Calculated properties

Compound  Space group  Case  Functional  Remark  Result
Ca2Pd4AlGe3  P-4m2, no. 115  -  r2SCAN+SOC  -  density of electronic states g(E) within roughly 0.4 eV on either side of the Fermi level 0.491 states/eV per atom
Ca2H3Br  P-3m1, no. 164  Ca_i (q = 0) center, 54-atom cell  r2SCAN  -  theoretical width of the largest electronic gap close to EF 1.791 eV; theoretical HOMO-LUMO energy gap ΔEHL 0.547 eV
MgHf2Zr  P4mm, no. 99  In_Mg center, 1 in 9  r2SCAN  doubtful: the k-mesh, or the interpolation on it, may be too coarse  unit-cell edge length a 3.131 Å; c-axis length 9.189 Å; doped-site bond distance d_avg, averaged over the 12 nearest neighbours 3.202 Å
InGa3P3As  Amm2, no. 38  Sn_Ga center (next to 1 As and 3 P), 1 in 12  SevenNet-l3i5 (machine-learned potential)  -  ΔE_sub 0.7 eV